We ran harmonic transition-state theory on RPBE//rev-vdW-DF2 on HCHO* → CH2* + O* on Ru(0001) with 0.6 p-cymene molecules per nm² preadsorbed (1.59 nm² cell, cymene: p-cymene) and found that its log10 of the forward rate constant in s⁻¹ at 200 °C is 4.2, its log10 of the forward rate constant in s⁻¹ at 300 °C is 5.8, its log10 of the forward rate constant in s⁻¹ at 400 °C is 7.0 and its lg(k_rev/s⁻¹) at 300 °C, site-normalised, unit coverages is -4.2.
We ran harmonic transition-state theory on optB88-vdW//rev-vdW-DF2 on the formation of SiH(CH3)2* and CH3* from SiH(CH3)3* on the (110) facet of Mo already carrying 7.1 CH3* per nm² (1.12 nm² cell) (remark: the same calculation in rev-vdW-DF2 missed its lab check on clean surfaces' barriers; the layer rearranges into a higher form than its reference, and a lower one may exist; only an estimate, as no saddle converged; may be too fast, as any rise to the separated fragments isn't counted) and found that its log10 of the forward rate constant in s⁻¹ at 200 °C is -15.0, its log10 of the forward rate constant in s⁻¹ at 300 °C is -10.7, its log10 of the forward rate constant in s⁻¹ at 400 °C is -7.7 and its log10 of the reactive sticking probability at 300 °C, assuming no blocking by the layer is -22.8.